Calculated properties

compound; space group; system; method; remark; result
Si; -; Naᵢ–Au_{Si} complex, charge +1, spin 1/2, about Cs symmetry, nucleus: Si with 4 Si at 2.33 to 2.36 Å, 2.33 Å from the atom with the most spin, mean of 2 alike; PBEsol on HSE06 geometries; the ground state is unsure; net spin on the atom (in its Voronoi cell) 0.033 electrons
AlAs; -; O_{As}–Be_{Al} complex, charge 0, atom: Al with 1 O at 1.92 Å and 3 As at 2.46 to 2.52 Å, 1.9 Å from the defect; HSE06 ΔSCF on r2SCAN geometries; "such values missed their lab check, which had only other elements; one k-point can split like atoms by about 0.3 eV"; core-level Al 2p binding-energy shift (relative to the perfect crystal) 0.96 eV
transgranular (lattice) diffusion of Ga in fcc Ir; -; -; DFT-PBEsol; the same calculation in r2SCAN missed its lab check; migration barrier of the pair of substitutional Ga and a vacancy on Ir sites 2.54 eV
Hf in place of one Si atom 2.7 Å below the Si-terminated hexagonal MoSi2(10-11) surface; -; -; r2SCAN+rVV10 on rescaled rev-vdW-DF2 geometries; the same calculation in rev-vdW-DF2 missed its lab check on pure metals; "substitution energy (Hf taken from solid Hf, Si returned to solid Si) 0.96 eV; segregation energy (from the like site 4.5 Å deep, negative if this site is favored) -0.46 eV"
InMe3/Cu(110) adsorption system with no coadsorbates; -; coverage 0.93 per nm², reacted: split into InCH3 (on Cu) and 2 × CH3 (on Cu), 2 In-C bonds opened; rev-vdW-DF2; the same calculation in r2SCAN+rVV10 missed its lab check; reactive adsorption energy from the gas (negative if exothermic) -2.32 eV
gas-phase ligand exchange Al(CH3CH(CH3)O)(CH3)2 + In(CH3)3 → Al(CH3)3 + In(CH3CH(CH3)O)(CH3)2; -; -; PBE0-D3(BJ)//ωB97X-D3(BJ); not checked against measurements; reaction enthalpy at 298 K 72.6 kJ/mol
a Ge dangling bond (backed by two Si and one Ge) near the interface of SiO2 on relaxed Si0.25Ge0.75(001); -; 0.9 Å into the Si0.25Ge0.75 from interface 1, total charge 0, reaction: Ge-H → H in one of that atom's back bonds; RPBE + transition-state theory with a kT/h prefactor; "one path at one site in one model; the same calculation in HSE06 missed its lab check"; "log10 of the zero-point-corrected forward rate per second (at 125 °C) -4.9; log10 of the zero-point-corrected forward rate per second (at 400 °C) 2.6"
regular O atom near the a-SiO₂/a-InGaZnO₄ interface (model 2); -; 4.2 Å into the amorphous InGaZnO4 from interface 1, total charge +1, reaction: O-H → H on another O, sought towards the channel's middle; DFT (r2SCAN); "one path at one site in one model; an end point may not be fully relaxed; the climb out of an intermediate well exceeds this barrier; more than one step, with one saddle converged; not checked against measurements"; forward barrier 0.40 eV
polar orthorhombic (Pca21) ZrO₂ with Zn on 6.25% of the cation sites and W on 6.25% of the cation sites; -; stress-free, one quasi-random Zr28Zn2W2O64 cell, lowest unconstrained path found for polarization reversal in 32 formula units; r2SCAN+rVV10; not checked against measurements; switching barrier 14.2 meV per formula unit
alpha-Al2O3; R-3c; C on Al's site next to a vacancy of Al, charge +2, spin 2, about C1 symmetry, nucleus: O with 4 Al at 1.87 to 2.00 Å, 9.22 Å from the atom with the most spin; hybrid DFT (HSE06); the ground state is unsure; net p spin on the atom (in its PAW sphere) 0.129 electrons
4H-SiC (0001̄) surface with the remaining sites H-covered; -; reaction PH3(g) → PH2* + H* (dissociative adsorption) at two neighbouring top atoms (bare C and bare C), 0.98 nm² cell; r2SCAN+rVV10; -; "zero-point correction to the activation barrier (from the adsorbed state) -0.06 eV; zero-point correction to the transition-state energy (relative to the separated reactants) 0.08 eV; zero-point correction to the adsorption energy before reaction 0.14 eV; zero-point correction to the reaction energy (from the separated reactants to the product) 0.17 eV"
gaseous RuF3Cl; -; name: chlorotrifluororuthenium; binary-encounter-Bethe (BEB) theory on G0W0 levels//ωB97X-D3(BJ); "not checked against measurements; a ground state's spin is unsure"; "electron-impact ionization rate coefficient (Maxwellian electrons, kT = 2 eV) 8e-17 m³/s; electron-impact ionization rate coefficient (Maxwellian electrons, kT = 3 eV) 1e-15 m³/s; electron-impact ionization rate coefficient (Maxwellian electrons, kT = 5 eV) 9e-15 m³/s; electron-impact ionization rate coefficient (Maxwellian electrons, kT = 10 eV) 5.9e-14 m³/s"
HBr adsorbed on bare Nb(110); -; coverage 0.81 per nm², reacted: split into Br (on Nb) and H (on Nb), 1 Br-H bond opened; rev-vdW-DF2; "the same calculation in r2SCAN+rVV10 missed its lab check; other products may be lower"; reactive adsorption energy from the gas (negative if exothermic) -3.62 eV
WO₃; P2₁/c, monoclinic; Pdᵢ center, in the growth that favours it most, with chemical potentials relative to the elements of 0 eV for Pd; r2SCAN with HSE06 band edges; "a lower state may be missing; the defect may not keep this charge in a larger cell; not checked against measurements"; formation energy with Fermi level at valence band top (charge -1) 5.80 eV
atomic Si adsorbed on Si-terminated C54-TiSi2(111) precovered with 8.8 Si per nm²; -; 1.82 nm² cell; rev-vdW-DF2; the search may have missed a lower arrangement of the layer; "net Bader charge on the adsorbate 0.02 e; work function change on adsorption -0.04 eV; highest harmonic wavenumber of the adsorbate 254 cm-1"
amorphous indium zinc oxide with an atomic In:Zn ratio of 1:5; -; "Zn atom (bonded to 3 O; to 4 O without the defect; 1.90 Å from the defect) at an O vacancy with one H 2.2 Å away (charge -1; as H on metal; the missing O was bonded to 4 Zn; the metals nearest to the vacant site are Zn at 1.6 Å, Zn at 1.6 Å, Zn at 1.9 Å, Zn at 2.3 Å and Zn at 3.4 Å)"; HSE06 on r2SCAN geometries; "such values missed their lab check; a learned potential made the glass; it may ionize in a larger cell; metals trap two of the electrons, and in HSE06 such forms are almost never as stable as charge +1; the sign means little, as η is near 1"; quadrupole coupling C_Q of ⁶⁷Zn 21.7 MHz